Q: What does DFT-LDA give for Hg1 Mg1 Te4 Zn2 (No. 160)?
A: The effective mass of electrons is 0.06 m₀.

Task: estimate the r2SCAN+rVV10 result for F8 Ti1 Zr3 (No. 160) (remark: doubtful: it includes the strain energy of another functional's geometry).
Answer: formation energy from the elements -3.2 eV atom⁻¹

Q: What does hybrid DFT (HSE06) give for Ga2 In1 P3 (No. 119)?
A: The computed E_gap is 2.0 eV.

Q: What does DFT (r2SCAN) give for GaAlBi2 (R3m)?
A: The formation energy from the elements is 0.0 eV atom⁻¹.

Q: What does HISS+SOC give for Al1 Nb1 Ti1 W1 (No. 99)?
A: The C13 is 124.0 GPa, the C33 is 274.8 GPa, the C44 is 88.95 GPa, the ν (Hill average) is 0.299, the longitudinal wave velocity of the polycrystalline aggregate is 5.766 km/s and the aggregate shear-wave velocity VS is 3.087 km/s.

Task: estimate the HISS result for Ca2 La2 O2 S3 (No. 12).
Answer: computed E_gap 3.5 eV

Task: estimate the DFT-LDA result for Ru5Pt (P-62m).
Answer: atomic volume 13 Å^3/atom

Task: estimate the hybrid DFT (HSE06) result for Li3 S4 Sb1 (No. 121).
Answer: computed direct gap Eg,dir 3.410 eV

Task: estimate the DFT (PBEsol) result for Ca2 Mg3 Pd2 (No. 12) ((001)-plane biaxial strain: +2%, cell clamped out of plane) (remark: without LO-TO splitting).
Answer: maximum zone-center phonon frequency (no LO-TO splitting) 266 cm^-1

Q: What does r2SCAN+D3(BJ) give for S5 Te3 Ti4 (No. 156) (under uniaxial strain of +1.2% in the [11-20] direction) (remark: without LO-TO splitting)?
A: The maximum zone-center phonon frequency (no LO-TO splitting) is 368 cm^-1.

Task: estimate the vdW-DF3-opt1 result for O4 Si1 Ti1 (No. 65) (5 GPa).
Answer: atomic volume 9 Å^3/atom

Q: What does DFT (PBEsol) give for LaYSbN2 (I4mm)?
A: The formation energy from the elements is -0.8 eV atom⁻¹.